Computed values

TiSiC2 (P3m1), (11-20) surface, 8.0 Å film by PET-OMat-S (machine-learned potential) => surface energy 1.86 J m-2